First-principles data

At the r²SCAN level, Pb replacing Si (9-fold site) in hexagonal BaRh₆Si₄ [#187] (1 out of 12) shows an energy of substitution of 3.55 eV.
According to PET-MAD-S 1.6 (machine-learned potential), N replacing C in cubic Zr₃V₃C [#227] (1 out of 4) has an energy of substitution of -2.28 eV.
According to TM, As substituting for Al (next to 3 C) in Al6C3N2 [R-3m] (1 in 18) (remark: doubtful: it includes the strain energy of another functional's geometry) has an energy of substitution of 3.12 eV.
According to optB88-vdW, Pd replacing Rh (next to 1 Co and 6 La) in rhombohedral La₆Rh₂CoPt [#146] (1 out of 8) (remark: doubtful: it includes the strain energy of another functional's geometry) has an energy of substitution of 0.03 eV.
According to PET-OMat-S (machine-learned potential), Fe substituting for Co in CoV [Pm-3m] (1 in 16) has an energy of substitution of -0.03 eV.
At the HSE level, Zr replacing Nb in Cr3Si-type Nb₃Rh (1 out of 24) shows an energy of substitution of 0.04 eV.
At the HSE level, Nb replacing Hf in cubic HfRhCuZn [#216] (1 out of 8) shows an energy of substitution of 0.96 eV.
At the GGA-PBEsol level, Si replacing Al in orthorhombic Ga₃AlPAs₃ [#25] (1 out of 4) shows an energy of substitution of 1.71 eV.
At the r²SCAN level, Ba replacing K in beta-KP₂SbSe₆ (1 out of 4) shows an energy of substitution of -1.48 eV.
According to SCAN+rVV10, P replacing Al in orthorhombic aluminium oxide [#60] (1 out of 16) (remark: doubtful: it includes the strain energy of another functional's geometry) has an energy of substitution of 6.69 eV.
According to LDA, In substituting for Mg in MgY3Zn4 [R-3m] (1 in 4) (remark: doubtful: it includes the strain energy of another functional's geometry) has an energy of substitution of -0.18 eV.
According to WC, Sn replacing P in hexagonal CaAuP [#194] (1 out of 8) (remark: doubtful) has an energy of substitution of 1.17 eV.
According to rMS-RPBEl, Au replacing Rh in tetragonal Ru₂RhAl₃ [#123] (1 out of 4) (remark: doubtful: it includes the strain energy of another functional's geometry) has an energy of substitution of 0.93 eV.
According to GGA-PBEsol, Cd replacing Mg in tetragonal Ca₄MgAg₅ [#123] (1 out of 4) has an energy of substitution of 0.17 eV.
According to HSE, In replacing Ga in tetragonal Zr₄GaSi [#97] (1 out of 4) has an energy of substitution of 1.19 eV.
According to PET-MAD-S 1.6 (machine-learned potential), Se replacing As in chalcopyrite BeGeAs₂ (1 out of 20) has an energy of substitution of 0.04 eV.
At the r²SCAN+rVV10 level, C substituting for N in MnN4H8Cl2 [C2/m] (1 in 12) shows an energy of substitution of 0.82 eV.
According to HSE, Fe replacing Ta in M-yttrium orthotantalate (1 out of 4) has an energy of substitution of 8.51 eV.
At the MACE-MPA-0 (machine-learned potential) level, In replacing Zr in orthorhombic strontium zirconium oxide [#62] (1 out of 8) shows an energy of substitution of 6.30 eV.
At the r²SCAN level, Au replacing Cd in cubic cadmium(II) selenide [#216] (1 out of 16) shows an energy of substitution of 2.50 eV.
According to HSE, Pt substituting for Ir in UIrSi3 [I4mm] (1 in 5) (remark: doubtful: it includes the strain energy of another functional's geometry) has an energy of substitution of 0.30 eV.
According to PET-MAD-S 1.6 (machine-learned potential), Tl replacing K in tetragonal KCuO [#139] (1 out of 12) has an energy of substitution of 1.60 eV.
At the GGA-PBEsol level, Bi substituting for Co in CoSn2 [I4/mcm] (1 in 8) shows an energy of substitution of 3.06 eV.
At the r²SCAN level, Pb replacing Na in rhombohedral NaAg₂AlF₆ [#148] (1 out of 4) shows an energy of substitution of 3.56 eV.